Calculated properties

AlN (aluminium nitride) (F-43m), biaxially strained by -1% in the (111) plane by PW91 -> harmonic mean of the directional hole effective masses 0.672 m_e, strain energy per atom 3.386 meV/atom, mean in-plane normal stress in the tension-positive convention -5.042 GPa
InGa2Al3Sb6 (indium gallium aluminum antimonide) (P31m), uniaxial [0001] strain of -1.2% by PBE (remark: doubtful: the gap is so narrow that the bands may be inverted) -> harmonic mean of the directional hole effective masses 0.089 m_e
Pb6SnSe7 (lead tin selenide) (I4/mmm) by r2SCAN -> harmonic mean of the directional hole effective masses 0.163 m_e
MoS2Se2W (Pm), biaxially strained by +1.5% in the (001) plane by vdW-DF-cx -> harmonic mean of the directional hole effective masses 0.681 m_e
In3V3N8 (indium vanadium nitride) (Pm) by PBE (remark: doubtful) -> harmonic mean of the directional hole effective masses 1.731 m_e
ordered Ge0.5Sn0.5O2 (P-6m2) by PW91 (remark: doubtful) -> harmonic mean of the directional hole effective masses 2.567 m_e
InAuS3 (Cc), +1.5% biaxial strain in the (001) plane by PBEsol (remark: doubtful) -> harmonic mean of the directional hole effective masses 1.398 m_e
SnCdO2 (P4mm), on the lattice of SnZnO2 by SCAN -> harmonic mean of the directional hole effective masses 0.699 m_e